r2SCAN run on Sr2ErBiO6 (P21/c), (111) surface, on: cation (remark: with the H2O and NH3 split) finished: H2O adsorption energy minus NH3 adsorption energy on a metal/metalloid cation = -1.11 eV
r2SCAN run on langasite-type TaGa3Sr3Si2O14, (10-10)-oriented surface (remark: with the H2O and NH3 split) finished: H2O adsorption energy minus NH3 adsorption energy on a metal/metalloid cation = -0.45 eV